First-principles data

Crystal; Space group; Theory; Result
Zn2FeWO6 (zinc iron tungsten oxide); P21/c, No. 14; r²SCAN+U shifted to the HSE06 gap; "refractive index at 589 nm at 56° to the c axis 2.48; n (λ = 589 nm, E at 23° to a) 2.57; refractive index along the b axis at 589 nm 2.60"
Sc3Pd2Al3 intermetallic; P-62m, No. 189; DFT (r2SCAN); electronic density of states at the Fermi level N(EF) 0.60 per eV per atom
NdB4 (neodymium boride); P4/mbm, No. 127; DFT (r2SCAN); "Bader partial charge averaged over Nd sites 1.64 e; Bader partial charge averaged over B sites -0.41 e"
Ca2RhSnGe (calcium rhodium tin germanide); C2/m, No. 12; DFT (r2SCAN); maximum ρλ over the transport axes 67.5 ×10⁻¹⁶ Ω m²
Hf4IrCu intermetallic; Cmmm, No. 65; DFT (r2SCAN); maximum ρλ over the transport axes 22.7 ×10⁻¹⁶ Ω m²
Ni2PdPt8 intermetallic; C2/m, No. 12; DFT (r2SCAN); DOS at EF with SOC 1.03 per eV per atom
Li3AmTe3 (lithium americium telluride); R-3, No. 148; hybrid DFT (HSE06); calculated smallest valence-to-conduction band separation at the same k-point 0.78 eV
Zn2Cd3TeSe4; Imm2, No. 44; r²SCAN+rVV10; "a-axis hole effective mass 0.19 mₑ; c-axis hole effective mass 1.5 mₑ; hole effective mass along b 46 mₑ"
VCrAs4 (vanadium chromium arsenide); Cm, No. 8; DFT (r2SCAN); "PDOS(EF) of vanadium 3d orbitals per eV per atom of V 0.51; PDOS(EF) of chromium 3d orbitals per eV per atom of Cr 0.43; PDOS(EF) of arsenic 4s orbitals per eV per atom of As 0.007; PDOS(EF) of arsenic 4p orbitals per eV per atom of As 0.099"
WPt12Al3 intermetallic; P4/mmm, No. 123; DFT (r2SCAN); atomic volume 14.9 Å³ per atom
Zr2SiSb3; P-4m2, No. 115; DFT (r2SCAN); "Bader partial charge averaged over Zr sites 1.45 e; Bader partial charge averaged over Si sites -0.59 e; Bader partial charge averaged over Sb sites -0.77 e"
CaLaIr2Zn intermetallic; Imm2, No. 44; DFT (r2SCAN); "interband imaginary permittivity ε″ at 3 eV 14; interband imaginary permittivity ε″ at 5 eV 6.0"
Ca5CuZn4 intermetallic; P4/mmm, No. 123; DFT (r2SCAN); "11 component of the elastic stiffness tensor in Voigt notation 58.3 GPa; 12 component of the elastic stiffness tensor in Voigt notation 27.7 GPa; 13 component of the elastic stiffness tensor in Voigt notation 26.7 GPa; 33 component of the elastic stiffness tensor in Voigt notation 57.6 GPa; 44 component of the elastic stiffness tensor in Voigt notation 27.0 GPa; 66 component of the elastic stiffness tensor in Voigt notation 29.8 GPa"
SrPd3Ge; Imma; DFT (r2SCAN); "interband imaginary permittivity ε″ at 3 eV 12; interband imaginary permittivity ε″ at 5 eV 4.4"
HTeSe2; C2/m, No. 12; r²SCAN+rVV10; "principal EFG component Vzz at the H site 1.63 ×10²¹ V/m²; EFG asymmetry parameter η at the H site 0.07; abs(CQ) for H 0.113 MHz; highest H NQR frequency 0.086 MHz; principal EFG component Vzz at the Te site 28.1 ×10²¹ V/m²; EFG asymmetry parameter η at the Te site 0.39"
CuPdTe4; P2/m; DFT (r2SCAN); E_f -0.17 eV/atom